| Crystal | Symmetry | Functional | Remark | Net moment [μB/atom] |
|---|---|---|---|---|
| Ir2La2O | Fd-3m, No. 227 | DFT (r2SCAN) | - | 0.00 |
| Au3Hf2NaO6 | C2/m, No. 12 | DFT (r2SCAN) | - | 0.00 |
| Cd4ClHHg3O7 | C2/m, No. 12 | r2SCAN+rVV10 | - | 0.00 |
| Al2MgO4 | R3m, No. 160 | DFT (r2SCAN) | - | 0.00 |
| TiNb2S6 | P-3m1 | DFT-LDA | - | 0.00 |
| Li17MnN6 | Pmmm, No. 47 | DFT (r2SCAN) | - | 0.00 |
| Fe2MoO12W2 | P-1, No. 2 | r2SCAN+U | - | 0.00 |
| Al2CoHfRu2 | P-3m1, No. 164 | DFT (r2SCAN) | - | 0.00 |
| AsCs2La2S2 | R-3m, No. 166 | optB86b-vdW | - | 0.00 |
| Ca3Pr22C8Br40 | P-1 | r2SCAN+rVV10 | 4f moments left out | 0.00 |
| Rb3Ti8O17 | Cm | DFT (r2SCAN) | - | 0.04 |
| O12Ti5Zn2 | C2/m, No. 12 | DFT (r2SCAN) | - | 0.00 |
| Al2Zr | Imma, No. 74 | DFT (r2SCAN) | - | 0.00 |
| Hf4N15Ti10 | P4/n, No. 85 | DFT (r2SCAN) | - | 0.00 |
| N7Ni24Zn8 | Pm-3m, No. 221 | DFT (r2SCAN) | the magnetic order is undecided | 0.11 |
| U3Ni3Sb4 | I-43d | DFT (PBEsol) | - | 0.60 |
| In2N3S6Zr6 | R-3, No. 148 | DFT (r2SCAN) | - | 0.00 |
| BaCaF10Y2 | Cc, No. 9 | r2SCAN+rVV10 | - | 0.00 |
| rock-salt ClTl | - | r2SCAN+rVV10 | - | 0.00 |
| KLiSc2Te4 | R-3m, No. 166 | r2SCAN+rVV10 | - | 0.00 |
| Ca7CsFO31W8 | P1, No. 1 | r2SCANh | - | 0.00 |
| Ag2CaTe2 | P-3m1, No. 164 | r2SCAN+rVV10 | - | 0.00 |
| La2NiO6Zn | P21/c, No. 14 | HSEsol | - | 0.00 |
| As6Ca3Cd6La3NaSe5 | P3m1, No. 156 | DFT (r2SCAN) | - | 0.00 |